First-principles data

At the HSE level, vacant O site near the boundary between non-crystalline Al2O3 and non-crystalline In3GaZn2O8 (1.4 Å into the amorphous Al2O3 from interface 2, at a site bonded to 3 Al) (remark: one site in one model; one charge is only metastable; a nearby site is lower; a lower state of another sort isn't counted; includes a wider rearrangement of the stack; a lower structure may be missing; this method missed its lab check) shows an E(+2/0) − EV, with EV of amorphous In3GaZn2O8 of 2.89 eV, a CTL (+2/0) depth below the a-In3GaZn2O8 CBM of -0.63 eV, an E(+2/0) − EV, with EV of amorphous Al2O3 of 3.33 eV and a CTL (+2/0) depth below the a-Al2O3 CBM of 2.10 eV.